Simulation summary

Ni3Sn-type Ti3In | r²SCAN | formation energy: -0.2 eV/atom
RbLiTeI6 (P312) | r²SCAN | electron effective mass: 2.02 m_e